Calculated properties

| Crystal | Symmetry | System | Method | Remark | Result |
|---|---|---|---|---|---|
| N on O's site with added H near the interface of amorphous HfO2 on amorphous In3GaZn2O8 | - | 2.6 Å into the amorphous In3GaZn2O8 from interface 1 | HSE06 hybrid DFT | one site in one model; one charge is only metastable; the glass itself may hold the carrier; the passivant doesn't stay bonded at the defect; includes a wider rearrangement of the stack; this method missed its lab check | (+2/+1) charge transition level above the a-In$_{3}$GaZn$_{2}$O$_{8}$ VBM 2.42 eV |
| amorphous Ga-Zn oxide (Ga:Zn = 1:5) | - | Zn atom (bonded to 5 O; to 4 O without the defect; 2.49 Å from the defect) at interstitial H (charge +1; as a hydroxyl; nearest metals Zn at 2.5 Å, Zn at 2.5 Å, Ga at 2.7 Å, Zn at 2.9 Å and Zn at 3.3 Å) | r2SCAN meta-GGA | such values missed their lab check; a learned potential made the glass | electric quadrupole interaction constant C_Q(⁶⁷Zn) -17.7 MHz; quadrupole asymmetry parameter η 0.81 |
| the aqueous oxidation of the Si-Si bond of SiH2-SiH2 in the ring SiH2(SiH2)5 (a cluster model of amorphous silicon) by H2O2 | - | 3 further explicit waters, etchant at 1 mol/L, multistep oxidation | ωB97M-V/SMD//B3LYP-D4 | this method missed its lab check; in ωB97M-V/SMD it lies below a neighboring minimum, so is no barrier from that side | relative Gibbs free energy of TS1 (Si-O bond forming and 2 H transfers, 25 °C, separated reactants set to zero) 105.4 kJ mol⁻¹ |
| HfZrO4 | Pc | La on Hf's site next to Y on Hf's site, polar orthorhombic phase, Hf and Zr in alternate (001) planes, charge -1, spin 1/2, about C1 symmetry, nucleus: O with 2 Hf at 2.05 to 2.14 Å and 1 Zr at 2.16 Å, 4.58 Å from the atom with the most spin | r2SCAN on HSE06 geometries | this charge is never the stable one | ¹⁷O quadrupole coupling constant 1.32 MHz; Voronoi spin population of the atom 0.035 electrons |
| detachment of acac from SiH$_{2}$ in SiH$_{2}$OC(CH$_{3}$)(CHC(CH$_{3}$)(O))* on Ru(10$\bar{1}$1), with both fragments remaining adsorbed | - | acac: acetylacetonate | harmonic transition-state theory on optB88-vdW//rev-vdW-DF2 | the same calculation in rev-vdW-DF2 missed its lab check on barriers; the barrier may be too low, as DFT didn't follow the whole path | log₁₀ of the forward rate constant k$_{f}$ (s⁻¹) at 200 °C 12.1; log₁₀ of the forward rate constant k$_{f}$ (s⁻¹) at 300 °C 12.3; log₁₀ of the forward rate constant k$_{f}$ (s⁻¹) at 400 °C 12.5 |
| amorphous In-Zn oxide (In:Zn = 5:1) | - | O atom (bonded to 3 In and 1 Zn; 2.93 Å from the defect) at interstitial H (charge -1; as H on metal; nearest metals In at 1.9 Å, In at 2.0 Å, Zn at 2.7 Å, In at 3.2 Å and In at 3.4 Å) | LAK on r2SCAN geometries | such values missed their lab check; a learned potential made the glass; usually not the lowest form at this charge | ¹⁷O quadrupolar coupling constant C_Q 3.41 MHz |
| wurtzite AlN | P63mc | Ca on Al's site next to S on N's site, charge 0, atom: Ca with 4 N at 2.17 to 2.52 Å and 1 S at 2.47 Å, part of the defect | r2SCAN meta-GGA | - | net Bader charge on Ca in the ground state 1.36 e |
| initially bare tetragonal SrTiO3(001), TiO2-ended, after adsorbing 5.0 HF per nm² | - | removal of one surface atom as SrF2(g), 1.21 nm² cell | HSE06//r2SCAN+rVV10 | not checked against measurements; a rebuilt layer, which a real surface needn't reach; an upper bound | minimum removal energy over the sites sampled, any ligands coming from the surface 4.71 eV |
| RuCl₂(CO)₃* → RuCl(CO)₃* + Cl* step on CsCl-type RuSi(110) with Ru/Si termination and a N(CH₃)₂ precoverage of 3.1 nm⁻² | - | 0.97 nm² of surface per periodic cell | RPBE//rev-vdW-DF2 | the barrier may be too high, as the path starts above the reactants' lowest state; the surface itself rearranges | apparent activation energy relative to the gas-phase reactant 0.87 eV; transition-state destabilisation relative to the clean surface, both energies referenced to the gas (positive = less stable) 1.86 eV |
| the aqueous cleavage of the Si-P bond of SiF3-PH2 (a cluster model of phosphorus-doped silicon) by F⁻ | - | 3 further explicit waters, etchant at 1 mol/L, associative path | ωB97M-V/C-PCM//B3LYP-D4 | this method missed its lab check | activation free energy at 25 °C (largest rise from the reactants or any earlier minimum) 60.0 kJ mol⁻¹; log10 of the Eyring rate constant per bond (s⁻¹) at 25 °C and 1 M etchant 2.3 |
| B-Nb2O5 | C2/c | interstitial N | r2SCAN meta-GGA | this charge state isn't settled | N–O nearest-neighbour bond length for charge +3 1.25 Å; N–O nearest-neighbour bond length for charge 0 1.29 Å; N–O nearest-neighbour bond length for charge -1 1.32 Å; N–Nb nearest-neighbour bond length for charge -3 2.10 Å |
| tetragonal (P42/nmc) HfO2 with Y on 6.25% of the cation sites and W on 3.12% of the cation sites | - | stress-free, one quasi-random Hf29Y2WO64 cell | r2SCAN+rVV10 | the tetragonal cell is distorted, and is tetragonal only on average | density ρ 10.197 g/cc; effective frequency of the polar phonons 192 cm⁻¹ |
| β-Si$_{3}$N$_{4}$ | - | $\mathrm{O_{N}}$–$\mathrm{Al_{Si}}$, N site with Si coordination number 3 and average bond distance 1.73 Å, supercell moment 1 μB for charge -1, 0 μB for charge -2 | HISS | one charge is never the lowest (negative U); the pair isn't bound at some charges; such values missed their lab check | photoluminescence linewidth at 0 K for recombination of a valence-band hole with the defect in charge state -2 0.66 eV |
| monoclinic HfO$_{2}$ | P2$_{1}$/c | $\mathrm{Zr_{Hf}}$–$\mathrm{Ta_{Hf}}$, charge 0, spin 1/2, about C1 symmetry, nucleus: Hf with 7 O at 2.04 to 2.26 Å, 3.29 Å from the atom with the most spin | PBEsol on HSE06 geometries | hardly checked against measurements for such a metal; the isotropic part lacks core polarization | ¹⁷⁷Hf isotropic hyperfine parameter a$_{iso}$ 6.25 MHz; ¹⁷⁷Hf anisotropic hyperfine parameter b (A∥ = a + 2b) 0.26 MHz |
| Cu(111)-supported Zn3 cluster | - | most favorable adsorption geometry found, cluster unreacted with the surface | RPBE | the same calculation in r2SCAN+rVV10 missed its lab check | average adatom–adatom binding energy per atom of the cluster, isolated-adatom reference (positive = attractive) 0.01 eV; reaction energy for cluster(N) → cluster(N−1) + isolated adatom, all adsorbed 0.12 eV; E$_{f}$/atom, referenced to the bulk metal 0.00 eV; per-atom atomization energy of the supported cluster, to free atoms and the bare surface 0.74 eV |
| N$_{2}$O(ads) → NO(ads) + N(ads) on acetylacetonate-covered Mo(110) (2.3 ligands/nm²) | - | 1.75 nm² cell, acac: acetylacetonate | r2SCAN+rVV10//rev-vdW-DF2 | the same calculation in rev-vdW-DF2 missed its lab check on clean surfaces' barriers; the layer rearranges into a higher form than its reference, and a lower one may exist; an adsorbed state may be short-lived; it may split as it lands; the layer has a lower arrangement that the search missed; the barrier may be too high, as the path starts above the reactants' lowest state | energy barrier for the surface reaction from the adsorbed initial state 0.85 eV |
| additional molybdenum atom in the amorphous Na$_{2}$Si$_{2}$O$_{5}$ matrix | - | in charge state +2, mean value across supercells | r2SCAN meta-GGA | not checked against measurements; a learned potential made the glass; a lower path may be missing | E$_{m}$ for migration 10 Å away from the lowest-energy site 2.35 eV |
| C on O's site near the interface of amorphous Al2O3 on amorphous InGa3Zn2O8 | - | 1.0 Å into the amorphous InGa3Zn2O8 from interface 1 | HISS | one site in one model; a metastable level in HSE06; the glass itself may hold the carrier; the same calculation in HSE06 missed its lab check | (-1/-2) charge transition level above the a-InGa$_{3}$Zn$_{2}$O$_{8}$ VBM 3.72 eV |
| molybdenum adatom on the silicon-terminated (101) face of MoSi$_{2}$ in the C11b structure | - | bulk-terminated, minimum-surface-energy termination | PBEsol + transition-state theory with r2SCAN vibrations | the same calculation in r2SCAN missed its lab check on pure metals' adatoms; a lower path may exist; this ideal face wouldn't be stable in equilibrium | log10 of the in-plane defect diffusivity perpendicular to [010] in cm²/s at 300 °C -16.1 |
| film of Hf$_{0.5}$Zr$_{0.5}$O$_{2}$ on SiO$_{2}$-covered Si(001) | - | O atom (bonded to 2 Si at 1.63 Å with an angle of 167°; 4.5 Å from the defect's centre; 0.1 Å into the Si from the Si/SiO2 interface at the channel's lower face) at an O vacancy (charge 0; 1.7 Å into the amorphous SiO2 from the SiO2/Hf0.5Zr0.5O2 interface nearest the channel's lower face) in a stack | HSE06 ΔSCF | atoms' shifts narrowly missed their lab check; one small model of the interface; includes this model's interface dipole | O 1s XPS chemical shift from the mean line inside the amorphous SiO$_{2}$ on the top face of the channel in the defect-free stack -1.02 eV |
| cleavage of the Si–O bond by HF in water for the SiH$_{2}$(GeH$_{3}$)-OH cluster model of SiGe | - | 1 M etchant, 3 more waters treated explicitly, associative channel | B3LYP-D4/C-PCM | this method missed its lab check | ΔG at 25 °C from the lower to the upper of the two points defining the ωB97M-V barrier 63.8 kJ mol⁻¹ |
| amorphous In-Ga-Zn oxide (In:Ga:Zn = 3:1:1) | - | O atom (bonded to 3 In and 1 Zn at 1.92 to 2.34 Å), defect-free, quenched sample 5 | r2SCAN with semicore states | such values missed their lab check; a learned potential made the glass | ¹⁷O quadrupolar coupling constant C_Q 1.64 MHz |
| first transition state for cleavage of the Ge–Si bond in the SiGe cluster model Ge(SiH$_{3}$)(OH)F-SiH$_{3}$ by OH⁻ in aqueous solution | - | 3 further explicit waters, etchant at 1 mol/L, associative path; at this point: Ge-O forms and H transfer | ωB97M-V/SMD//B3LYP-D4 | - | Ge–Si(leaving group) Wiberg bond index 0.93; charge of the central Ge in Knizia's intrinsic atomic orbital scheme 0.90 e; IAO charge q(Si) of the leaving atom 0.40 e; Ge-O WBO (bond being formed) 0.25 |
| gas-phase silylation Pt(CH3)3Cp + SiH4 → Pt(SiH3)(CH3)2Cp + CH4 | - | - | transition-state theory with Eckart tunneling on ωB97M-V//ωB97X-D3(BJ) | not checked against measurements; part of the path wasn't followed, so the barrier may be higher; a lower saddle may exist; one step's saddle wasn't found in DFT | log10 of the ratio of reaction rate to collision rate at 100 °C in the high-pressure limit -26.4; log10 of the ratio of reaction rate to collision rate at 200 °C in the high-pressure limit -21.9; log10 of the ratio of reaction rate to collision rate at 300 °C in the high-pressure limit -18.9; log10 of the ratio of reaction rate to collision rate at 400 °C in the high-pressure limit -16.7 |
| MoP | P$\bar{6}$m2 | Sn impurity, element-rich limits at μ$_{i}$ = μ$_{i}$(pure element) or where a vacancy formation energy reaches zero, other compounds neglected | r2SCAN meta-GGA | this method missed its lab check; this route is in doubt | equilibrium E$_{a}$ for Mo-vacancy-assisted diffusion from the ground-state site, Mo-rich 8.82 eV; equilibrium E$_{a}$ for Mo-vacancy-assisted diffusion from the ground-state site, P-rich 4.58 eV |
| amorphous In-Zn oxide (In:Zn = 1:1) | - | In atom (bonded to 6 O; 3.30 Å from the defect) at an O vacancy holding two H (charge +2; as one H on metal and a hydroxyl; the missing O was bonded to 3 In; nearest metals In at 1.9 Å, In at 2.3 Å, In at 2.7 Å, Zn at 3.3 Å and Zn at 3.4 Å) | LAK on r2SCAN geometries | such values missed their lab check, which had only other elements; a learned potential made the glass; includes a lasting rearrangement of the glass | quadrupole coupling constant C_Q of ¹¹⁵In 109 MHz |
| F-terminated m-ZrO$_{2}$($\bar{1}$11) (18.0 F nm⁻²) | - | ligand transfer F* + TiCl4 → Cl* + TiFCl3, which hands Cl to a top Zr atom (originally bonded to 5 F and 3 O; already with 1 Cl in place of as many F), 1.33 nm² supercell | ωB97M-V//r2SCAN+rVV10 | not checked against measurements; the ligand ends on another atom; the starting surface has a lower form; the surface is metastable, as it has a lower form | ΔE$_{rxn}$ (separated reactants → separated products) 0.06 eV; ΔE$_{des}$ of the gaseous product 0.43 eV |
| first transition state in the aqueous oxidation of the Ge-Ge bond of Ge(OH)2F-GeH3 (a cluster model of germanium) by HO2⁻ | - | 3 further explicit waters, etchant at 1 mol/L, multistep oxidation; at this point: Ge-O forms | ωB97M-V/SMD//B3LYP-D4 | - | bond order (Wiberg) of the Ge–Ge linkage to the departing fragment 0.90; charge of the central Ge in Knizia's intrinsic atomic orbital scheme 1.38 e; IAO charge q(Ge) of the leaving atom 0.28 e; Ge-O WBO (bond being formed) 0.06 |
| SnO$_{2}$(110) (rutile, initially clean) + 0.8 HF(ads) per nm² | - | 1.29 nm² supercell | rev-vdW-DF2//r2SCAN+rVV10 | sensitive to the slab's thickness | shift of the vacuum level from the unmodified surface, relative to the potential deep in the slab 0.04 eV |
| bare Pt(111) surface | - | ordered monolayer of the alkyne C6H10 (R-C≡CH → RCC* + ½ H2, R = butyl), 4.28 molecules/nm², 2 per cell | BEEF-vdW on rev-vdW-DF2 geometries | not checked against measurements; includes a rearrangement of the surface | reaction energy per molecule relative to the uncoated surface and gas-phase molecules (negative = favorable) -0.96 eV |
| the reaction RhCl(CO)2* + O* → RhCl(CO)* + CO2* on Rh(211) precovered with 7.5 O per nm² | - | 1.07 nm² cell | harmonic transition-state theory on optB88-vdW//rev-vdW-DF2 | the same calculation in rev-vdW-DF2 missed its lab check on clean surfaces' barriers; the layer rearranges into a higher form than its reference, and a lower one may exist; the barrier may be too high, as the path starts above the reactants' lowest state; the barrier may be too low, as DFT didn't follow the whole path; may be too fast, as any rise to the separated fragments isn't counted | log₁₀(k$_{1}$/s⁻¹), forward step, per site with θ = 1 for each adsorbed reactant, T = 200 °C -4.8; log₁₀(k$_{1}$/s⁻¹), forward step, per site with θ = 1 for each adsorbed reactant, T = 300 °C -1.6; log₁₀(k$_{1}$/s⁻¹), forward step, per site with θ = 1 for each adsorbed reactant, T = 400 °C 0.6 |
| gaseous BCl2(OH2) | - | name: aquadichloroboron | G0W0@ωB97X-D3(BJ)//ωB97X-D3(BJ) | not checked against measurements | IE of occupied level 7, numbered from the top with degenerate levels merged 13.9 eV; IE of occupied level 8, numbered from the top with degenerate levels merged 15.2 eV; IE of occupied level 9, numbered from the top with degenerate levels merged 16.9 eV; IE of occupied level 10, numbered from the top with degenerate levels merged 19.6 eV; IE of occupied level 11, numbered from the top with degenerate levels merged 21.9 eV; IE of occupied level 12, numbered from the top with degenerate levels merged 24.9 eV |